Computed values

Q: What does r2SCAN give for CdPaPuO₆ [P4₂nm]?
A: The minimum plutonium–oxygen bond distance d_min is 2.13 Å, the minimum protactinium–oxygen bond distance d_min is 2.16 Å and the minimum cadmium–oxygen bond distance d_min is 2.29 Å.

Q: What does r2SCAN give for MgMnPd₁₄ [P4/mmm]?
A: The minimum manganese–palladium bond distance d_min is 2.75 Å, the shortest Pd–Pd distance is 2.75 Å and the minimum magnesium–palladium bond distance d_min is 2.76 Å.

Task: estimate the r2SCAN result for Ca₈Al₂Si [Immm].
Answer: minimum calcium–silicon bond distance d_min 2.99 Å, minimum calcium–aluminum bond distance d_min 3.32 Å and shortest Ca–Ca distance 3.34 Å

Q: What does r²SCAN+rVV10 give for C₁₀H₁₀N₄O₂S₂ [P1̄]?
A: The minimum hydrogen–oxygen bond distance d_min is 0.99 Å, the minimum carbon–hydrogen bond distance d_min is 1.08 Å, the minimum carbon–oxygen bond distance d_min is 1.21 Å, the shortest N–N distance is 1.28 Å, the minimum carbon–nitrogen bond distance d_min is 1.33 Å and the shortest C–C distance is 1.38 Å.

Task: estimate the r²SCAN+rVV10 result for C₁₄H₁₀CdN₁₂S₂ [C2/c].
Answer: minimum carbon–hydrogen bond distance d_min 1.08 Å, minimum carbon–nitrogen bond distance d_min 1.17 Å, minimum carbon–sulfur bond distance d_min 1.63 Å and minimum cadmium–nitrogen bond distance d_min 2.29 Å

Q: What does r²SCAN+rVV10 give for KCuSbCl6 [P1]?
A: The minimum copper–chlorine bond distance d_min is 2.25 Å, the minimum antimony–chlorine bond distance d_min is 2.46 Å and the minimum potassium–chlorine bond distance d_min is 3.08 Å.

Task: estimate the r²SCAN+rVV10 result for Tl₅Nb₂Cl₁₂ [C2/m].
Answer: minimum niobium–chlorine bond distance d_min 2.37 Å and minimum thallium–chlorine bond distance d_min 2.92 Å

Task: estimate the r²SCAN+rVV10 result for C₁₂H₁₅ClN₂OS [P1̄].
Answer: minimum hydrogen–nitrogen bond distance d_min 1.03 Å, minimum carbon–hydrogen bond distance d_min 1.08 Å, minimum carbon–nitrogen bond distance d_min 1.29 Å, shortest C–C distance 1.39 Å, minimum carbon–oxygen bond distance d_min 1.41 Å and minimum carbon–chlorine bond distance d_min 1.74 Å

Task: estimate the r2SCAN result for CaLaAu4Zn2 [P4/mmm].
Answer: minimum gold–zinc bond distance d_min 2.93 Å, minimum calcium–gold bond distance d_min 2.93 Å and minimum lanthanum–gold bond distance d_min 3.08 Å

Task: estimate the r2SCAN result for Ag2MgTeSe4 [Imma].
Answer: minimum magnesium–selenium bond distance d_min 2.75 Å, minimum silver–selenium bond distance d_min 2.80 Å and minimum tellurium–selenium bond distance d_min 2.83 Å

Q: What does r2SCAN give for W3Pt11 [Amm2]?
A: The shortest Pt–Pt distance is 2.71 Å and the minimum tungsten–platinum bond distance d_min is 2.72 Å.

Q: What does r²SCAN+rVV10 give for C₁₁H₉ClN₂O₄ [P1̄]?
A: The minimum carbon–hydrogen bond distance d_min is 1.08 Å, the minimum oxygen–nitrogen bond distance d_min is 1.22 Å, the minimum carbon–nitrogen bond distance d_min is 1.32 Å, the shortest C–C distance is 1.36 Å and the minimum carbon–chlorine bond distance d_min is 1.73 Å.